DFT results

We ran r2SCAN on F on O's site in amorphous InGaZnO4 of low density (5.24 g/cm³) (at an O site originally bonded to Ga at 1.80 Å, Ga at 1.87 Å, Zn at 1.95 Å) (remark: a learned potential made the glass; not checked against measurements; one site in one model; the ion has left its site, so it's more like an interstitial near a neutral vacancy) and found that its trap depth Ec − Et (+/-) is -0.62 eV.